First-principles data

m-HfO2, complex of Hf-site In and Hf-site La, charge -1, spin 1/2, about C1 symmetry, nucleus: Hf with 7 O at 2.05 to 2.21 Å, 2.18 Å from the atom with the most spin by r²SCAN on HSE06 geometries (remark: this charge is never the stable one; the isotropic part lacks core polarization) → isotropic hyperfine coupling constant of ¹⁷⁷Hf -9.04 MHz, ¹⁷⁷Hf dipolar HFC A_dip (A∥ = A_iso + 2A_dip) -0.47 MHz